compound & space group & theory & optical reflectivity R at 450 nm [%] & optical reflectivity R at 550 nm [%] & optical reflectivity R at 633 nm [%] & optical reflectivity R at 650 nm [%] \\
\hline
YNi$_4$In$_6$ & I-42m & r²SCAN & 56 & 60 & 56 & 56 \\
VMnAl & I4mm & r²SCAN & 53 & 52 & 52 & 52 \\
LiTi$_3$N$_4$ & Cmmm & r²SCAN & 40 & 35 & 31 & 30 \\
Ca2PdPt3Sn4 & P-4m2 & r²SCAN & 48 & 64 & 68 & 68 \\
UMn$_2$ & Fd-3m & r²SCAN & 58 & 60 & 65 & 66 \\
BaPt$_2$Al & R-3m & r²SCAN & 49 & 52 & 56 & 56 \\
V$_2$FeRh & P4/mmm & r²SCAN & 53 & 56 & 61 & 61 \\
Sc$_2$Pt$_3$AuSi$_4$ & P-4m2 & r²SCAN & 46 & 45 & 44 & 44 \\
Sr$_2$InGe & Amm2 & r²SCAN & 46 & 43 & 46 & 46 \\
CaIn$_3$Bi$_4$ & C2/m & r²SCAN+rVV10 & 73 & 72 & 71 & 72 \\
CdBiSb & C2 & r²SCAN+rVV10 & 67 & 68 & 67 & 66 \\
Ag$_4$Au$_3$Ge & Immm & r²SCAN & 55 & 72 & 76 & 76 \\
TlAg$_2$TeBr$_8$ & P2/m & r²SCAN+rVV10 & 35 & 32 & 29 & 28 \\
Hf$_3$Ti & Imm2 & r²SCAN & 55 & 61 & 58 & 57 \\
Sc$_3$Cu$_2$Ag & P4/mmm & r²SCAN & 32 & 38 & 47 & 49 \\
Nb6NiRu5 & C2/m & r²SCAN & 60 & 60 & 63 & 63 \\
Ag$_2$Zn & C2/m & r²SCAN & 62 & 83 & 89 & 89 \\
Y6NiSe5 & C2/m & r²SCAN & 23 & 25 & 27 & 30 \\
MnCuAl & P4/nmm & r²SCAN & 49 & 56 & 58 & 56 \\
Sc4Ru3Ag & R-3m & r²SCAN & 40 & 45 & 47 & 49 \\
Ta2NbRu & P4/mmm & r²SCAN & 63 & 65 & 64 & 63 \\
ScPd$_4$Ga$_3$ & R-3m & r²SCAN & 44 & 49 & 49 & 49 \\
La$_2$TiIr$_4$Si$_3$ & P-4m2 & r²SCAN & 47 & 44 & 43 & 43 \\
Fe2Pt3Ag & P4/mmm & r²SCAN & 60 & 61 & 62 & 62 \\